DFT results

MgTaRu2(110) (Fm-3m), d_slab = 6.6 Å by DFT (r2SCAN) -> density of states within about 0.2 eV of the Fermi level 0.709 states/eV per atom
BaCuBiAs(100) (P4/nmm), d_slab = 4.4 Å by DFT (r2SCAN) (remark: doubtful) -> density of states within about 0.2 eV of the Fermi level 0.376 states/eV per atom
LaCoBC (Cc) by AM05 (remark: doubtful: the average over energy may be far from the value at the Fermi level itself, and can even change the other way) -> density of states within about 0.4 eV of the Fermi level 0.634 states/eV per atom
Ba3Sc2TaO9 (P-3m1), Ba_Sc^{0} defect, 30-atom cell, μ_i = μ_i(pure element) by hybrid DFT (HSE06) (remark: doubtful: it includes the strain energy of another functional's geometry) -> defect formation energy 5.35 eV
In3Te4 (R-3m), Cd_In defect (site 1 of 2), 1 in every 12 substituted by HSE06+D3(BJ) (remark: doubtful) -> density of states within about 0.4 eV of the Fermi level 0.176 states/eV per atom
NbMo5PtAg (Pmm2), In_Ag defect, 1 in every 4 substituted by DFT (r2SCAN) -> lattice constant a 5.029 Å, lattice constant b 5.044 Å, lattice constant c 5.048 Å, mean distance from the doped site to its 12 nearest neighbours 2.844 Å, change in volume per atom 0.518 %
LaCuAuGe2(100) (I-4m2), d_slab = 6.4 Å by TM -> density of states within about 0.2 eV of the Fermi level 0.578 states/eV per atom
Ba2Nb5O9 (P4/mmm), C_O defect (site 1 of 4), 1 in every 18 substituted by PBEsol+DMFT -> largest lasting moment of a d shell in the paramagnet 0.188 μB, largest instantaneous moment of a d shell 1.598 μB